Computed values

Task: estimate the r2SCAN on HSE06 geometries result for the phosphorus–cadmium complex (PN–CdGa) in wurtzite GaN (charge 0, spin 1/2, about Cs symmetry, nucleus: Ga with 3 N at 1.92 to 1.93 Å and 1 P at 2.23 Å, 2.23 Å from the atom with the most spin) (remark: the isotropic part lacks core polarization; in a test radical the isotropic part was over 25% off the all-electron value).
Answer: Fermi contact term for ⁶⁹Ga -49.9 MHz and anisotropic part (A∥ − a_iso)/2 of the ⁶⁹Ga hyperfine interaction 1.56 MHz

Q: What does HSE give for Be on Si's site next to S on C's site in 4H-SiC in P63mc (in its lowest form at each charge) (remark: not checked against measurements)?
A: The relaxation volume in charge state 0 is 6.6 Å³, the slope of the defect formation energy versus biaxial strain in the (001) plane (tensile positive) for charge state 0 is -171 meV/%, the lowest slope of formation energy vs. tensile strain among defect orientations, uniaxial stress along [100], charge 0 is -73 meV/% and the highest slope of formation energy vs. tensile strain among defect orientations, uniaxial stress along [100], charge 0 is -65 meV/%.

Task: estimate the HSE06 on r2SCAN geometries result for an In atom (bonded to 6 O; to 5 O without the defect; 3.46 Å from the defect) at interstitial H (charge -1; as H on metal; nearest metals Zn at 1.6 Å, Zn at 2.4 Å, In at 2.7 Å, In at 3.3 Å and In at 3.4 Å) in a-In-Zn-O (cation ratio In:Zn = 2:1) (remark: such values missed their lab check, which had only other elements; a learned potential made the glass; usually not the lowest form at this charge).
Answer: C_Q(¹¹⁵In) -216 MHz

Q: What does HSE give for a gallium vacancy near the interface of HfO2 with the (0001) surface of GaN (6.1 Å into the GaN from interface 1, the Ga face, (0001), of GaN against HfO2, at a site bonded to 4 N) (remark: one site in one model; the defect moves or rebonds away from this site; a broken-symmetry spin state; this method missed its lab check)?
A: The effective Hubbard correlation energy U of the defect at charge +2 is 0.12 eV and the effective Hubbard correlation energy U of the defect at charge +1 is -0.53 eV.

Task: estimate the r2SCAN+rVV10 result for an O atom (in H2O2Zr; bonded to H and Zr, and to Hf of the surface) of the adsorbed product of the step O-H* + O-Zr(OH)3* → (O)2Zr(OH)2* + H2O (earlier: ZrCl4 binds at O-H and loses Cl as HCl, then H2O replaces the grafted group's Cl with OH, releasing HCl (three times)) on hydroxylated m-HfO2(-111) with terminal and bridging OH coverages of 2.3 and 2.3 nm⁻² (coverage 0.76 per nm²) (remark: the product may have lower forms).
Answer: internuclear distance of the oxygen-hydrogen bond 0.97 Å, internuclear distance of the oxygen-zirconium bond 2.08 Å, adsorbate–surface O–Hf bond length 2.27 Å and height above the topmost non-hydrogen atom of the adsorbate-free surface 0.6 Å

Q: What does r2SCAN on HSE06 geometries give for Sb on N's site in wurtzite AlN in P63mc (charge -1, spin 1/2, about Cs symmetry, nucleus: Al with 3 N at 1.92 to 1.93 Å, 1 Sb at 2.41 Å and 2 Al at 2.61 to 2.63 Å, with the most spin)?
A: The aluminum-27 nuclear quadrupole coupling eQV_zz/h is -6.52 MHz and the local spin population from Voronoi analysis is 0.289 electrons.

Q: What does r²SCAN give for an In atom (bonded to 6 O at 2.09 to 2.30 Å) in amorphous oxide with a metal composition of In:Ga:Zn = 2:3:1 (defect-free, quenched sample 8) (remark: such values missed their lab check, which had only other elements; a learned potential made the glass)?
A: The C_Q(¹¹⁵In) is -276 MHz and the asymmetry η_Q of the quadrupole coupling tensor is 0.53.

Q: What does HISS give for the gallium–gallium complex (GaSi–GaSi) in diamond cubic Si in Fd-3m (net spin 1 μB at charge -1 and 0 μB at charge -2) (remark: the pair isn't bound at some charges; such barriers missed their lab check, and real ones can be far lower)?
A: The classical activation energy for electron capture at charge -1, from the CC diagram is 0.00 eV, the Marcus-theory energy barrier to electron capture, initial charge -1 is 0.00 eV and the hole capture barrier from Marcus theory (initial charge state -2) is 0.70 eV.

Task: estimate the ωB97X-D3(BJ) result for the transition state for the gas-phase abstraction reaction MoOCl3 + SiCl3 → MoOCl2 + SiCl4 (triplet path).
Answer: magnitude of the imaginary vibrational frequency 50 cm^-1, Mo···Si separation in the additional bonding contact between the reactants 2.74 Å, Mayer bond order of the additional Mo–Si bond between the two reactants 0.46, Σq_Hirshfeld (atoms of reactant 1) -0.10 e and total spin population on the atoms of the first reactant 1.57

Q: What does DD-r2SCAN + one-dimensional multiphonon theory with HSE06 coupling give for a copper interstitial defect (Cu_i) in alpha-Al2O3 (net spin 1 μB at charge 0 and 0 μB at charge -1, in a metastable form at charge -1) (remark: one charge is never the lowest (negative U); one vibration describes it poorly; near or past the s-wave limit, so it only shows fast capture; such values missed their lab check badly, and real capture can be far faster)?
A: The direct nonradiative multiphonon electron capture cross section at T = 300 K, initial charge state 0 is 5.9e-13 cm².

Q: What does optB88-vdW on rev-vdW-DF2 geometries give for an ordered monolayer of the amine C4H11N (R-NH2 → RNH2*, R = butyl) on bare Ni(111) (3.85 molecules per nm², 1 per cell) (remark: this kind of calculation missed its lab check; such changes were mostly too negative; noisy by about 0.05 eV)?
A: The work function shift relative to the uncoated surface is -2.77 eV.

Task: estimate the harmonic transition-state theory on r2SCAN+rVV10//rev-vdW-DF2 result for the reaction AlH3(N(CH3)3)* → AlH2(N(CH3)3)* + H* on Al/Ir-terminated IrAl(110) precovered with 6.8 Cl per nm² (1.02 nm² cell) (remark: the same calculation in rev-vdW-DF2 missed its lab check on clean surfaces' barriers; it may split as it lands; the saddle has no imaginary mode on a rigid slab; may be too fast, as any rise to the separated fragments isn't counted).
Answer: log10 of the forward rate coefficient in s⁻¹ at 200 °C 11.6, log10 of the forward rate coefficient in s⁻¹ at 300 °C 11.8 and log10 of the forward rate coefficient in s⁻¹ at 400 °C 11.9

Q: What does ωB97M-V/C-PCM//B3LYP-D4 give for the neutral aqueous hydrolysis of Si(OH)3-F at the Si–F bond (no further explicit waters, etchant at 1 mol/L, associative path) (remark: this method missed its lab check)?
A: The G(reactant complex) − G(separated reactants) at 25 °C is 4.0 kJ/mol, the free energy ΔG of the reaction intermediate referenced to infinitely separated reactants (adduct, 25 °C) is 40.0 kJ/mol, the ΔG‡ of the second TS (Si–F scission with H transfer, 25 °C) measured from the separated reactants is 132.6 kJ/mol and the free energy of the product complex with respect to the isolated reactants at 25 °C is 36.4 kJ/mol.

Task: estimate the HSE result for the magnesium–aluminum complex (MgC–AlC) in cubic diamond (C) (in its lowest form at each charge).
Answer: relaxation volume in charge state 0 16.2 Å³, lower bound over defect orientations of the formation energy change per unit tensile biaxial strain in the (001) plane, defect charge 0 -879 meV/%, maximum dE_f/dε over defect orientations for biaxial tensile strain in the (001) plane, charge state 0 -818 meV/%, lowest slope of formation energy vs. tensile strain among defect orientations, uniaxial stress along [110], charge 0 -602 meV/% and highest slope of formation energy vs. tensile strain among defect orientations, uniaxial stress along [110], charge 0 -268 meV/%

Task: estimate the r2SCAN+rVV10 result for the reaction AlMe3 → AlMe2* + Me* (dissociative adsorption) on bare TiO2 anatase (101) (1.16 nm² cell).
Answer: zero-point correction to the barrier height measured from the adsorbed reactants -0.03 eV, zero-point energy correction to the transition-state energy relative to the separated reactants 0.03 eV, change in zero-point energy upon adsorption, before any reaction 0.06 eV and zero-point-energy change from the separated reactants to the product 0.03 eV

Q: What does LC-ωPBE-D3(BJ)/SMD//B3LYP-D4 give for the reaction in which HF, acting with the H3O⁺ cation, splits the Hf–O bond of HfF3–OSi(OH)3 (a cluster model of hafnium silicate) in water (3 further explicit waters, etchant at 1 mol/L, its parts already together, a path on which the metal first binds the new group) (remark: this method missed its lab check; B3LYP-D4 and ωB97M-V disagree, so the saddle may be misplaced; the metal has fewer neighbors than in many solids, so may react far more easily than its film; the metal may hold too few waters; ωB97M-V's barriers on metals are below measured ones; forms with a further bridge, which can be much lower, were left out)?
A: The activation free energy at 25 °C (largest rise from the reactants or any earlier minimum) is 36.5 kJ/mol and the log10 of the per-bond transition state theory rate in s⁻¹ at 25 °C with 1 M preformed etchant complex is 6.4.

Q: What does B3LYP-D4/C-PCM give for the intermediate in the aqueous cleavage of the Ge-H bond of Ge(GeH3)3-H (a cluster model of germanium) by OH⁻ with N(CH3)4⁺ (3 further explicit waters, etchant at 1 mol/L, its parts already together, direct path with no adduct; at this point: with the bond broken and a new group on the center)?
A: The d(Ge–H) for the bond to the leaving group is 3.493 Å, the new-bond length d(Ge–O) is 1.834 Å and the angle between the newly bound group and the leaving group at the reaction center is 40 degrees.

Task: estimate the optB88-vdW//rev-vdW-DF2 result for the conversion of one adsorbed H2O2 to 2 adsorbed OH species on the iridium (111) surface precovered by CO at an areal density of 7.8 per nm² (1.03 nm² cell) (remark: the same calculation in rev-vdW-DF2 missed its lab check on clean surfaces' barriers; the layer rearranges into a higher form than its reference, and a lower one may exist).
Answer: transition-state energy relative to the adsorbed reactant 0.09 eV and reverse activation barrier from the separately adsorbed products 2.25 eV

Q: What does r²SCAN give for C on As's site at the B core of the 30° Shockley partial in BAs in F-43m (Burgers vector 1/6⟨112⟩, line along ⟨110⟩, glide plane (111), core structure: glide set, with its core atoms paired along the line, one defect per 13.5 Å of line) (remark: this method missed its lab check in Si; includes the potential of a charged line, which depends on the cell)?
A: The defect–dislocation interaction energy, attraction counted as positive, Fermi energy 0.11 eV above the valence band edge is 0.40 eV and the defect–dislocation interaction energy, attraction counted as positive, Fermi energy 0.7 eV above the valence band edge is 0.40 eV.

Task: estimate the r2SCAN-D4//ωB97X-D3(BJ) result for the gas-phase dissociative ionization e⁻ + S(OtBu)2 → S(OtBu)⁺ (as loosely held pieces) + OtBu + 2 e⁻ (remark: not checked against measurements).
Answer: 0 K thermochemical limit for the reaction 10.21 eV

Q: What does r2SCAN+rVV10 give for a polar tetragonal (P4mm) BaTiO3(001) slab between the (001) faces of two short-circuited platinum electrodes (17 cation planes thick, ending in TiO2, fcc Pt strained to fit the film, abrupt single-domain model, with Nb in place of all the outermost cations at its top interface, polarized toward the top interface, reached by spontaneous reversal from the opposite polarity) (remark: not checked against measurements)?
A: The normal component of the electric field within the film (negative if directed against the polarisation) is 0.8 MV/cm.

Task: estimate the rev-vdW-DF2 result for one Ta atom replacing one Al atom 2.9 Å under the Al-terminated (100) face of NiAl.
Answer: Ta height above the topmost atoms of the clean surface -2.80 Å, Δr(Ta) relative to the lattice site 0.05 Å, shortest d(Ta–Ni) 2.53 Å, shortest d(Ta–Al) 2.91 Å, Bader charge of the tantalum atom 0.97 e and largest atomic displacement in the host lattice 0.14 Å

Q: What does r²SCAN give for interstitial Zn in a-Si:H with 10 at.% H (Fermi level at mid-gap) (remark: not checked against measurements; a learned potential made the glass; no lower charge was tried)?
A: The q of the most stable charge state is 0.00 e.

Q: What does r2SCAN+rVV10 give for the reaction O-SiMe(NMe2)2* + H2O → O-SiMe(NMe2)(OH)* + HNMe2 (co-reactant's ligand exchange; following O-H* + SiMe(NMe2)3 → O-SiMe(NMe2)2* + HNMe2; the grafted Si is bonded to one O of the surface) on α-cristobalite SiO2(101) with 4.9 single silanols per nm² (1.63 nm² cell)?
A: The calculated gap between the highest occupied and lowest unoccupied levels of the unreacted thin slab (surface states included) is 4.15 eV and the calculated E_LUMO − E_HOMO of the thin slab after the step (surface states counted, any volatile product removed) is 4.40 eV.

Task: estimate the HSE06-D3//r2SCAN+rVV10 result for CF2 on fluorinated wurtzite ZnO(0001) (5.6 bridging F/nm²) (coverage 0.92 per nm², intact) (remark: not checked against measurements; the slab has an unscreened polarization field; a bond of the surface opens).
Answer: adsorption energy, defined as E(adsorbate/surface) − E(surface) − E(free adsorbate) -2.07 eV

Q: What does HSE give for rhenium substituting for aluminum (ReAl) in monoclinic ordered Sc0.125Al0.875N in Cm (an ordered alloy, on the 2a site with 4 N neighbours at a mean 1.91 Å) (remark: spin-orbit coupling matters here, and is left out; less sure for a partly filled d or f shell; the host's gap may be too narrow)?
A: The ε(3+/2+) − E_v is 0.94 eV, the E_c − ε(3+/2+) is 4.40 eV, the ε(2+/+) − E_v is 2.29 eV, the E_c − ε(2+/+) is 3.05 eV, the ε(+/0) − E_v is 3.36 eV and the E_c − ε(+/0) is 1.98 eV.

Task: estimate the LAK on r2SCAN geometries result for an O atom (bonded to 2 Ga and 1 Zn; 3.34 Å from the defect) at an O vacancy holding one H (charge -1; as H on metal; the missing O was bonded to 2 In and 1 Zn; nearest metals In at 1.5 Å, In at 1.8 Å, Zn at 2.1 Å, Ga at 3.3 Å and Zn at 3.5 Å) in low-density amorphous InGaZnO4 (5.24 g/cm³) (remark: such values missed their lab check; a learned potential made the glass; it may ionize in a larger cell; metals trap two of the electrons, and in HSE06 such forms are almost never as stable as charge +1).
Answer: ¹⁷O quadrupole coupling C_Q (eQV_zz/h) 4.55 MHz

Q: What does HSE06 ΔSCF on r2SCAN geometries give for a Ga atom (neighbours O at 1.83, 1.83, 1.87 and 1.90 Å; nearest metal Ga at 2.89 Å; 3.46 Å from the defect) at interstitial H (charge +1; as a hydroxyl; nearest metals Ga at 2.3 Å, Ga at 2.4 Å, Ga at 2.6 Å, Zn at 2.6 Å and Ga at 3.1 Å) in a-Ga-Zn-O (cation ratio Ga:Zn = 5:1) (remark: not checked against measurements; a learned potential made the glass; without the cell's charged background, about 0.2 eV higher per unit of positive charge)?
A: The core-electron binding energy shift ΔCEBE of Ga 2p from the Ga mean in the defect-free film is 0.68 eV.

Task: estimate the r²SCAN result for an O atom (bonded to 4 In; 3.76 Å from the defect) at interstitial H (charge +1; as a hydroxyl; nearest metals In at 2.7 Å, In at 2.7 Å, In at 2.9 Å, Zn at 3.1 Å and In at 3.1 Å) in amorphous oxide with a metal composition of In:Ga:Zn = 10:1:1 (remark: not checked against measurements; a learned potential made the glass; without the cell's charged background, about 0.2 eV higher per unit of positive charge; with the core hole its sign may differ).
Answer: initial-state oxygen 1s core-electron binding energy minus its mean value in the film without defects 0.47 eV and initial-state O 1s core-level shift (CLS) from the same atom's binding energy in the pristine structure -0.05 eV

Q: What does PBEsol ΔSCF on r2SCAN+rVV10 geometries give for a surface W atom (bonded to H and 10 W, and to Ta of the adsorbate; 0.1 Å above the adsorbate-free surface's top heavy atom) beside intact adsorbed Ta(NMe2)5 on clean W(110) (coverage 0.88 per nm²) (remark: its lab check passed, but had no case like this; partly dissociated, with a bond stretched by over 18%; at best metastable, as a reacted form is lower)?
A: The W 4f7/2 binding energy (referenced to the Fermi level, calibrated to one measured line) is 31.23 eV and the W 4f7/2 relative binding energy (substrate line set to zero) is -0.17 eV.

Task: estimate the rev-vdW-DF2 on r2SCAN+rVV10 geometries result for individual Cd atom on a free-standing 1H-WSe2 monolayer in which O occupies one Se site of the upper Se plane (remark: the same calculation in r2SCAN+rVV10 missed its lab check).
Answer: adsorption energy at the most stable site, relative to the isolated atom (positive = bound) 0.30 eV, E_TS − E_free atom for penetration through the sheet 5.75 eV, energy at the most stable site relative to an adatom on the pristine sheet -0.14 eV and energy change from an adatom on the pristine sheet to the transition state for crossing the sheet 5.91 eV

Task: estimate the RPBE result for C diffusion along the coincidence interface of Ru(0001) with Ta-terminated WC-type TaN(0001) (matched at 16:13 surface cells, rotated by 13.9°, TaN strained by 2.2% and 2.2%) (remark: the same calculation in r2SCAN missed its lab check; an idealized interface; metastable, as the host can rebuild around the defect).
Answer: energy change on segregation from the lowest-energy site in bulk Ru (negative if energetically favourable) -2.11 eV